Calculated properties

Formula & Case & Method & Rh charge in Knizia's intrinsic atomic orbital scheme [e] & IAO atomic charge averaged over the Cl ligands [e] & IAO charge on the water ligand [e] & IAO charge on the most positive H [e] \\
\hline
RhCl₅(H₂O)²⁻ ion in water solution & singlet state, octahedral geometry & ωB97M-V/SMD//B3LYP-D4 with no outer waters & 0.96 & -0.62 & 0.14 & 0.422 \\